Calculated properties

According to RPBE, a neutral Co-on-Ce antisite in CeCo2Si2 in I4/mmm (25-atom simulation cell) has an electronic density of states near the Fermi level (within about 0.4 eV) of 1.211 states/eV per atom.
According to DFT (r2SCAN), Al7 Au3 Lu1 in R3̄c has an electronic density of states near the Fermi level (within about 0.4 eV) of 0.175 states/eV per atom.